Within RPBE//rev-vdW-DF2, the elementary step CH2C(N)CH2O* + O* → CH2C(N)CHO* + OH* on Cu(111) is found to have an activation energy E_a (reference: reactants adsorbed separately) of 0.95 eV.

The reaction O-H* + HfCp2Cl2 → O-Hf(C5H5)Cl2* + CpH (HfCp2Cl2 = dichlorobis(cyclopentadienyl)hafnium) on a-Al2O3 slab with 7.2 surface OH per nm² (1.11 nm² cell) was studied in r2SCAN+rVV10 (remark: one patch of a glass that a learned potential made; the slab has a lower form), where its length of the new Hf-O bond in the product equals 1.85 angstrom.